Calculated properties

Formula	Space group	Case	Functional	Remark	Result
cubic diamond (C)	-	substitutional W impurity (WC), charge +1, spin 1/2, about D2d symmetry, nucleus: C with 4 C at 1.54 to 1.56 Å, 2.96 Å from the atom with the most spin, mean of 8 alike	HSE	-	¹³C isotropic hyperfine parameter a_iso 1.01 MHz; ¹³C anisotropic hyperfine parameter b (A∥ = a + 2b) 0.74 MHz; atomic spin population (Voronoi partitioning) 0.003 electrons
InAl3As4	P-43m	K on In's site, an ordered alloy, with the pure elements as reservoirs	HSE	not checked against measurements	defect formation energy at mid-gap 3.19 eV; most stable charge state with the Fermi level at midgap -1 e; defect formation energy of the +1 charge state for EF at the valence band edge 3.01 eV; defect formation energy of the 0 charge state for EF at the valence band edge 3.45 eV; defect formation energy of the -1 charge state for EF at the valence band edge 4.27 eV; defect formation energy of the -2 charge state for EF at the valence band edge 5.43 eV
bare monoclinic HfO2(001)	-	ordered monolayer of the thiol C11H22S (R-SH → RS* + H*, R = undec-10-enyl, H* on a surface anion), 2.53 molecules per nm², 2 per cell	BEEF-vdW on rev-vdW-DF2 geometries	not checked against measurements; the surface may rebuild to a lower form; includes a rearrangement of the surface	reaction energy per molecule relative to the uncoated surface and gas-phase molecules (negative = favorable) -1.73 eV
Ni at the Σ7 (321)[-111] symmetric tilt grain boundary in fcc Rh	-	one solute atom per 0.81 nm²	RPBE	the same calculation in r2SCAN missed its lab check	segregation energy at the most stable site, relative to a substitutional site in bulk Rh (negative = favorable segregation) -0.24 eV
reaction Ir(acac)3* → Ir(CH3C(O)CC(CH3)O)(acac)2* + H* on Ir(211) precovered with 5.5 H per nm²	-	1.82 nm² cell, acac: acetylacetonate	RPBE//rev-vdW-DF2	-	change in transition-state energy from the clean surface, with both energies relative to the gas 0.73 eV
regular silicon–nitrogen bond near the interface of Si3N4 on the polar faces of Al0.25Ga0.75N	-	1.1 Å into the amorphous Si3N4 from interface 2, the N face, (000-1), of Al0.25Ga0.75N against Si3N4, total charge 0, reaction: among the atoms of Si-N + a free H atom, a step that forms N-H	LC-ωPBE	one path at one site in one model; an end point may not be fully relaxed; the start is hardly a minimum; not checked against measurements	E_initial (ref. neutral site + isolated H atom) -0.12 eV
indium gallium oxide (amorphous, 1 In per 1 Ga)	-	In atom (bonded to 4 O; to 5 O without the defect; 2.47 Å from the defect) at an O vacancy (charge +2; the missing O was bonded to 1 In and 2 Ga; nearest metals Ga at 2.2 Å, Ga at 2.3 Å, In at 2.5 Å, Ga at 2.8 Å and Ga at 3.6 Å)	LAK on r2SCAN geometries	such values missed their lab check, which had only other elements; a learned potential made the glass	¹¹⁵In quadrupolar coupling constant C_Q -143 MHz
reaction Hf(NH3)CpCl* → HfCpCl* + NH3* on Hf/N-terminated HfN(100)	-	-	rev-vdW-DF2	-	TS Hf···N distance (bond cleavage) 2.51 angstrom; TS imaginary mode frequency with a frozen slab (absolute value) 72 cm⁻¹; net Bader charge of the adsorbate at the transition state -0.19 e; ZPE(TS) − ZPE(reactant state) -0.04 eV
F/Al(100) at a coverage of 6.3 atoms/nm²	-	recoil ejection of F from the surface, kick along the outward normal to the F atom, which has 1 F-Al bond to the surface and is outermost, 1.27 nm² cell at 0 K	r2SCAN+rVV10 on r2SCAN geometries	the same calculation in r2SCAN missed its lab check on differences between elements' cohesive energies	unrelaxed removal energy of neutral F (all atoms fixed) 7.21 eV
cubic InAs	F-43m	under a constant hydrostatic pressure of 4 GPa, in shear on (111) along [11-2], other stresses relaxed, stress and strain counted from the hydrostatic state	r²SCAN	-	strain normal to the shear plane at 1.4% shear strain 0.0 %; strain normal to the shear plane at 3.5% shear strain 0.0 %; strain normal to the shear plane at 7% shear strain 0.0 %; strain normal to the shear plane at 10.5% shear strain 0.0 %; strain normal to the shear plane at 14% shear strain -0.1 %; strain normal to the shear plane at 17.5% shear strain -0.3 %
corundum (Al2O3)	-	Nb atom occupying an Al lattice site (NbAl), charge 0, spin 1, about C3 symmetry, nucleus: O with 3 Al at 1.84 to 2.01 Å and 1 Nb at 2.12 Å, 2.12 Å from the atom with the most spin, mean of 3 alike	r2SCAN on HSE06 geometries	-	¹⁷O CQ 2.52 MHz; atomic spin population (Voronoi partitioning) 0.046 electrons
α-cristobalite SiO2(101) with 4.9 single silanols per nm²	-	Si atom (in C6H18Cl2GeSbSi2; bonded to 3 C and Sb; one of 2 alike) of the adsorbed product of the step O-GeCl3* + Sb(SiMe3)3 → O-GeCl2(Sb(SiMe3)2)* + SiMe3Cl (earlier: GeCl4 binds at O-H and loses Cl as HCl), coverage 0.61 per nm²	r2SCAN ΔSCF on r2SCAN+rVV10 geometries	its lab check passed, but had no case like this; the product may have lower forms	initial-state contribution to the Si 2p3/2 core-level shift relative to the substrate peak -1.86 eV